First-principles data

| Formula | Case | Method | Remark | Result |
|---|---|---|---|---|
| a 6-atom Sb cluster on bare TiN(100) | lowest form found, unreacted with the surface | DFT-PBEsol | the same calculation in r2SCAN+rVV10 missed its lab check | average adatom–adatom binding energy per atom of the cluster, isolated-adatom reference (positive = attractive) 0.17 eV; energy to remove one atom from the cluster as an isolated adatom -0.01 eV; E_b/n relative to isolated gas-phase atoms (positive = bound) 2.98 eV; energy to split into supported clusters of 4 and 2 atoms 0.37 eV; energy to split into supported clusters of 3 and 3 atoms 0.19 eV |
| Mo_4 cluster on low-cristobalite SiO₂(101) with 4.9 single silanol groups per square nanometre | lowest-energy isomer identified, without surface reaction | HSE06+D3(BJ)//r2SCAN+rVV10 | the same calculation in r2SCAN+rVV10 missed its lab check; may include a change of the surface itself; rests on an intact structure that is metastable against reacting with the surface; the program warned about an electronic state; the flat form isn't level | average adatom–adatom binding energy per atom of the cluster, isolated-adatom reference (positive = attractive) 1.87 eV |
| cluster of 2 Ni atoms on the clean β-Si₃N₄(0001) surface | lowest-energy isomer identified, without surface reaction | r2SCAN+rVV10 | this method missed its lab check; the surface is metastable, as it has a lower form | average adatom–adatom binding energy per atom of the cluster, isolated-adatom reference (positive = attractive) 0.03 eV; energy to remove one atom from the cluster as an isolated adatom 0.05 eV; E/atom above the bulk metal 0.36 eV; E_b/n relative to isolated gas-phase atoms (positive = bound) 4.49 eV |
| adsorbed palladium cluster of 3 atoms on clean monoclinic HfO₂(-111) | lowest-energy isomer identified, without surface reaction | rev-vdW-DF2 | the same calculation in r2SCAN+rVV10 missed its lab check | average adatom–adatom binding energy per atom of the cluster, isolated-adatom reference (positive = attractive) 0.33 eV; energy to remove one atom from the cluster as an isolated adatom 0.69 eV; E/atom above the bulk metal 1.65 eV; E_b/n relative to isolated gas-phase atoms (positive = bound) 2.38 eV |
| Ag_6 cluster on H-terminated 4H-SiC(0001) (one H per top-layer Si atom) | lowest-energy isomer identified, without surface reaction | HSE06+D3(BJ)//r2SCAN+rVV10 | the same calculation in r2SCAN+rVV10 missed its lab check; a larger cell may hold a lower, longer shape | average adatom–adatom binding energy per atom of the cluster, isolated-adatom reference (positive = attractive) 1.23 eV; E_b/n relative to isolated gas-phase atoms (positive = bound) 1.61 eV; energy to split into supported clusters of 4 and 2 atoms 1.95 eV |
| adsorbed bismuth cluster of 4 atoms on clean distorted cubic TaN(100) | lowest-energy isomer identified, without surface reaction | RPBE | the same calculation in r2SCAN+rVV10 missed its lab check; a soft, vacancy-free slab, unlike the real crystal | average adatom–adatom binding energy per atom of the cluster, isolated-adatom reference (positive = attractive) 0.47 eV; energy to remove one atom from the cluster as an isolated adatom 0.56 eV; E_b/n relative to isolated gas-phase atoms (positive = bound) 2.54 eV; energy to split into supported clusters of 2 and 2 atoms 0.60 eV |
| In_6 cluster supported on a MoS₂ monolayer | lowest-energy isomer identified, without surface reaction | HSE06+D3(BJ)//r2SCAN+rVV10 | the same calculation in r2SCAN+rVV10 missed its lab check; a larger cell may hold a lower, longer shape; the program warned about an electronic state | average adatom–adatom binding energy per atom of the cluster, isolated-adatom reference (positive = attractive) 0.36 eV |
| 6-atom ruthenium cluster on the (0001) surface of titanium | lowest-energy isomer identified, without surface reaction | DFT-PBEsol | the same calculation in r2SCAN+rVV10 missed its lab check; includes a change of the slab's own moment; the program warned about an electronic state; the slab's magnetism may be an artefact | average adatom–adatom binding energy per atom of the cluster, isolated-adatom reference (positive = attractive) -0.06 eV |
| Mg cluster with 2 atoms on H-covered Si(111), at one H per top Si atom | lowest-energy isomer identified, without surface reaction | r2SCAN+rVV10 | this method missed its lab check | average adatom–adatom binding energy per atom of the cluster, isolated-adatom reference (positive = attractive) 0.11 eV; energy to remove one atom from the cluster as an isolated adatom 0.21 eV; E/atom above the bulk metal 1.60 eV; E_b/n relative to isolated gas-phase atoms (positive = bound) 0.21 eV |
| Cu_3 cluster supported on a WS₂ monolayer | lowest-energy isomer identified, without surface reaction | rev-vdW-DF2 | the same calculation in r2SCAN+rVV10 missed its lab check | average adatom–adatom binding energy per atom of the cluster, isolated-adatom reference (positive = attractive) 0.71 eV; energy to remove one atom from the cluster as an isolated adatom 1.00 eV; E/atom above the bulk metal 1.77 eV; E_b/n relative to isolated gas-phase atoms (positive = bound) 1.83 eV |
| a 2-atom Al cluster on Al(111) | lowest form found, unreacted with the surface | r2SCAN+rVV10 | this method missed its lab check | average adatom–adatom binding energy per atom of the cluster, isolated-adatom reference (positive = attractive) 0.20 eV; energy to remove one atom from the cluster as an isolated adatom 0.41 eV; E/atom above the bulk metal 0.67 eV; E_b/n relative to isolated gas-phase atoms (positive = bound) 3.07 eV |
| Al_3 cluster on α-Al₂O₃(0001) hydroxylated with 15.3 bridging OH per nm² | lowest-energy isomer identified, without surface reaction | rev-vdW-DF2 | the same calculation in r2SCAN+rVV10 missed its lab check; may include a change of the surface itself; rests on an intact structure that is metastable against reacting with the surface | average adatom–adatom binding energy per atom of the cluster, isolated-adatom reference (positive = attractive) 0.74 eV; energy to remove one atom from the cluster as an isolated adatom 1.76 eV; E/atom above the bulk metal 1.38 eV; E_b/n relative to isolated gas-phase atoms (positive = bound) 1.97 eV |